First-principles data

Formula, Case, Functional, Remark, Isotropic hyperfine coupling constant a_iso for ¹¹⁵In [MHz], Anisotropic ¹¹⁵In hyperfine interaction constant b (A∥ = a + 2b) [MHz]
c-indium oxide, "nearest-neighbor C_O–Hᵢ pair, charge 0, spin 1/2, about C1 symmetry, nucleus: In with 5 O at 2.14 to 2.22 Å and 1 C at 2.40 Å, 2.4 Å from the atom with the most spin", DFT-HSE06, this charge is never the stable one; the isotropic part lacks core polarization, -32.2, 8.88